DFT results

According to r2SCAN, Sc$_8$CTe$_3$S$_3$ in R$\bar{3}$m has an elastic modulus c$_{11}$ of 139 GPa, an elastic modulus c$_{12}$ of 35.5 GPa, an elastic modulus c$_{13}$ of 42.9 GPa, an elastic modulus c$_{33}$ of 138 GPa, an elastic modulus c$_{44}$ of 52.6 GPa and an elastic modulus c$_{14}$ of -13.5 GPa.
At the r2SCAN level, Y2Pt5B in Cm shows an elastic modulus c$_{11}$ of 209 GPa, an elastic modulus c$_{12}$ of 111 GPa, an elastic modulus c$_{13}$ of 122 GPa, an elastic modulus c$_{22}$ of 263 GPa, an elastic modulus c$_{23}$ of 122 GPa and an elastic modulus c$_{33}$ of 219 GPa.
At the r2SCAN level, Sr2ZnRhO6 in I4/m shows an elastic modulus c$_{16}$ of -0.3 GPa.
At the r2SCAN level, Sc$_2$Al$_2$Ge$_2$C in I4/mmm shows an elastic modulus c$_{11}$ of 202 GPa, an elastic modulus c$_{12}$ of 81.3 GPa, an elastic modulus c$_{13}$ of 47.2 GPa, an elastic modulus c$_{33}$ of 214 GPa, an elastic modulus c$_{44}$ of 58.3 GPa and an elastic modulus c$_{66}$ of 98.9 GPa.
At the r²SCAN+rVV10 level, FeMoTe$_2$ in P3m1 shows an elastic modulus c$_{11}$ of 140 GPa, an elastic modulus c$_{12}$ of 52.8 GPa, an elastic modulus c$_{13}$ of 10.3 GPa, an elastic modulus c$_{33}$ of 42.7 GPa, an elastic modulus c$_{44}$ of 9.9 GPa and an elastic modulus c$_{14}$ of 1.7 GPa.
According to r2SCAN, Ba$_2$GaSi in Amm2 has an elastic modulus c$_{11}$ of 66.6 GPa, an elastic modulus c$_{12}$ of 14.0 GPa, an elastic modulus c$_{13}$ of 14.1 GPa, an elastic modulus c$_{22}$ of 62.2 GPa, an elastic modulus c$_{23}$ of 21.6 GPa and an elastic modulus c$_{33}$ of 36.1 GPa.
According to r²SCAN+rVV10, CaV2F12 in P-1 has an elastic modulus c$_{11}$ of 27.7 GPa, an elastic modulus c$_{12}$ of 5.9 GPa, an elastic modulus c$_{13}$ of 11.4 GPa, an elastic modulus c$_{22}$ of 35.3 GPa, an elastic modulus c$_{23}$ of 17.5 GPa and an elastic modulus c$_{33}$ of 34.1 GPa.
According to r2SCAN, Y5Si4 in P21/c has an elastic modulus c$_{44}$ of 46.8 GPa, an elastic modulus c$_{55}$ of 49.9 GPa, an elastic modulus c$_{66}$ of 52.8 GPa, an elastic modulus c$_{15}$ of -0.5 GPa, an elastic modulus c$_{25}$ of 0.1 GPa and an elastic modulus c$_{35}$ of -21.4 GPa.